Simulation summary

Task: estimate the optB86b-vdW result for WV₄C₅ (space group P6̄m2, #187) (cell parameters taken from WMo₄C₅).
Answer: net magnetization 0.2 μB per atom

Task: estimate the DFT (r2SCAN) result for VInF₃ (space group Pm3̄m, #221) (-1% (111) biaxial strain).
Answer: net magnetization 0.0 μB per atom